{"formula": "bixbyite diindium trioxide", "sg": "#206", "case": "molybdenum-on-indium substitution (Mo(In)), charge +1, spin 1, on the In site with 6 O at a mean 2.19 Å, about C2 symmetry, nucleus: Mo with 6 O at 2.01 to 2.16 Å, part of the defect and with the most spin", "xc": "PBEsol on HSE06 geometries", "remark": "not checked against measurements", "quadrupole coupling constant e²qQ/h of ⁹⁵Mo [MHz]": 6.50}
{"formula": "amorphous Ga-Zn oxide (Ga:Zn = 2:1)", "case": "Zn atom (neighbours O at 1.90, 1.98 and 2.04 Å; H at 1.72 Å; nearest metal Ga at 2.91 Å; 1.72 Å from the defect) at interstitial H (charge -1; as H on metal; nearest metals Zn at 1.7 Å, Zn at 1.7 Å, Ga at 2.5 Å, Ga at 3.1 Å and Ga at 3.3 Å)", "xc": "HSE06 on r2SCAN geometries", "remark": "such values missed their lab check; a learned potential made the glass; usually not the lowest form at this charge; includes a lasting rearrangement of the glass", "⁶⁷Zn quadrupolar coupling constant C_Q [MHz]": 13.3, "asymmetry ηQ of the quadrupole coupling tensor": 0.79}
{"formula": "A-type lanthanum sesquioxide", "case": "migration of the palladium interstitial, path: the lowest for long-range travel within one plane, charge +2", "xc": "PBEsol", "remark": "a rival form or path lies close; not checked against measurements", "lowest principal value of the elastic dipole difference, saddle point minus orientation-averaged ground state (positive = expansive) [eV]": -1.6, "second-largest eigenvalue of the migration dipole tensor P_sad − ⟨Pgs⟩, ground state averaged over its orientations, positive sign for dilation [eV]": 0.6, "highest principal value of the activation elastic dipole tensor (saddle point minus orientation-averaged ground state, positive for expansion) [eV]": 12.5}
{"formula": "2H-MoS2", "sg": "P63/mmc", "case": "interstitial Mg", "xc": "DD-RSH-CAM", "remark": "a lower state may be missing; a less sure level; may be too deep; a charge may not be stable; this method missed its lab check", "Ec − ε(+2/+1) [eV]": 0.39, "Ec − ε(+1/0) [eV]": 0.16}
{"formula": "beta-Si3N4", "sg": "P63/m", "case": "Ge on Si's site next to a vacancy of N, in its lowest form at each charge", "xc": "DD-r2SCAN", "remark": "the supercell may bias an open shell's anisotropy; not checked against measurements", "lowest principal elastic dipole moment at charge 0 (positive sign: defect expands the lattice) [eV]": -6.5, "intermediate eigenvalue of the elastic dipole tensor in charge state 0 (positive for lattice expansion) [eV]": 1.8, "largest eigenvalue of the defect force-dipole tensor at charge 0 (positive when the defect expands the lattice) [eV]": 10.0}
{"formula": "SiH3Cl(a) → SiH2Cl(a) + H(a) on Si-terminated t-MoSi2(112) predosed to a coverage of 6.5 Br atoms/nm²", "case": "A = 1.24 nm²", "xc": "RPBE//rev-vdW-DF2", "remark": "the surface itself rearranges; the layer rearranges into a higher form than its reference, and a lower one may exist; the layer has a lower arrangement that the search missed; the barrier may be too high, as the path starts above the reactants' lowest state", "reverse reaction barrier with respect to separately adsorbed products [eV]": 0.93}
{"formula": "amorphous indium gallium oxide with an atomic In:Ga ratio of 1:1", "case": "O atom (bonded to 1 In and 2 Ga; 3.93 Å from the defect) at an O vacancy holding one H (charge +1; as H on metal; the missing O was bonded to 1 In and 2 Ga; nearest metals Ga at 1.9 Å, In at 2.2 Å, Ga at 2.4 Å, Ga at 2.9 Å and Ga at 3.5 Å)", "xc": "r2SCAN", "remark": "such values missed their lab check; a learned potential made the glass", "C_Q (e²qQ/h) of ¹⁷O [MHz]": 5.63, "asymmetry ηQ of the quadrupole coupling tensor": 0.35}
{"formula": "clean GaN(10-10)", "case": "reacted Cl2 (split into Cl (on N) and Cl (on Ga)), at a coverage of 1.01/nm²", "xc": "r2SCAN on r2SCAN+rVV10 geometries", "remark": "other products may be lower", "change in the vacuum energy level from the adsorbate-free to the adsorbate-covered surface [eV]": 0.54}
{"formula": "lead zirconate titanate 50/50", "sg": "#160", "case": "rhodium-on-titanium substitution (Rh(Ti)), chemical potentials referenced to the elemental phases", "xc": "HSE06", "remark": "a hybrid suits this metal reservoir poorly; not checked against measurements", "formation energy for EF in the middle of the band gap [eV]": 6.94, "q minimizing the formation energy E_f(q) at EF = Eg/2 above the VBM [e]": -1, "E_f(q = +4, EF = E_VBM) [eV]": 6.49, "E_f(q = +1, EF = E_VBM) [eV]": 7.21, "E_f(q = 0, EF = E_VBM) [eV]": 7.91, "E_f(q = -1, EF = E_VBM) [eV]": 8.90}
{"formula": "initially bare Si(111), with adatoms and rest atoms (2×2), after adsorbing 15.6 F per nm²", "case": "removal of one surface atom as SiF2(g), 1.53 nm² cell", "xc": "RPBE//r2SCAN+rVV10", "remark": "not checked against measurements; a rebuilt layer, which a real surface needn't reach; an upper bound", "removal energy at the easiest site found, with any ligands taken from the surface [eV]": 1.15}
{"formula": "MgAl2O4 spinel", "sg": "Fd-3m", "case": "P on Mg's site", "xc": "r2SCAN with HSE06 band edges", "remark": "such peaks were too low in GaN", "free-to-bound emission peak (radiative hole capture, initial q = 0) [eV]": 2.83}
{"formula": "gaseous LaCl3(OH2)", "case": "name: aquatrichlorolanthanum", "xc": "binary-encounter-Bethe (BEB) theory on G0W0 levels//ωB97X-D3(BJ)", "remark": "not checked against measurements", "total electron-impact ionization cross section at 12 eV [Å²]": 0.567, "total electron-impact ionization cross section at 15 eV [Å²]": 3.65, "total electron-impact ionization cross section at 20 eV [Å²]": 7.97, "total electron-impact ionization cross section at 30 eV [Å²]": 13.5, "total electron-impact ionization cross section at 50 eV [Å²]": 17.8, "total electron-impact ionization cross section at 70 eV [Å²]": 18.5}